Formula & Symmetry & Case & Method & Result \\
\hline
NiWZr & Imma, No. 74 & spins ferromagnetic & r2SCAN & density of states within about 0.4 eV of the Fermi level 0.970 states/eV per atom; spin polarisation near the Fermi level 0.81 %; largest spin moment on one atom 0.453 μB \\
Ga4Sb3P & P-43m & +1% biaxial strain in the (001) plane & PBEsol & density 5.303 g/cm³; mean distance to the nearest neighbour 2.509 Å; shortest distance from P to its first shell of neighbours 2.435 Å; longest distance from P to its first shell of neighbours 2.435 Å; strain normal to the (001) plane -0.906 % \\
HgInO & Pmmm, No. 47 & at 15 GPa & PBE & density of states within about 0.4 eV of the Fermi level 0.352 states/eV per atom \\
AlGa$_2$InS$_6$ & R3, No. 146 & - & LDA & hole mass (harmonic mean over directions) 0.601 m_e \\
MoLiN$_2$ & R3m, No. 160 & +1% biaxial strain in the (10-10) plane & PBE & volume 10 Å³/atom \\
HfZr3O8 & Pmm2 & +1.6% biaxial strain in the (100) plane & r2SCAN & longest distance from Hf to its first shell of neighbours 2.066 Å; strain normal to the (100) plane -1.212 % \\
hcp Lu & - & - & WC & density of states within about 0.2 eV of the Fermi level 1.645 states/eV per atom; mean Fermi velocity 3.028 10⁵ m/s \\
In$_2$Sc$_2$YN$_5$ & R$\bar{3}$m, No. 166 & +0.8% biaxial strain in the (0001) plane & PBEsol & lattice constant a 3.306 Å; lattice constant c 39.61 Å; density 6.357 g/cm³; mean distance to the nearest neighbour 2.302 Å; shortest distance from Y to its first shell of neighbours 2.381 Å; longest distance from Y to its first shell of neighbours 2.381 Å \\